WMo2S5Te (P3m1), Sb substituting for Te, 1 in 7 by HSE06 (remark: doubtful: it includes the strain energy of another functional's geometry) => substitution energy 1.11 eV
Cd4AsSe2I (I-42m), Te substituting for Se, 1 of 8 replaced by PBEsol+D3(BJ) (remark: doubtful: it includes the strain energy of another functional's geometry) => substitution energy 0.41 eV
Ta6C3N (R3), Ge substituting for C (site 3 of 3), 1 of 12 replaced by PBEsol => substitution energy 4.28 eV
PdSe2 (Pa-3), V substituting for Pd, 1 in 8 by r²SCAN+SOC (remark: doubtful: it includes the strain energy of another functional's geometry) => substitution energy -0.86 eV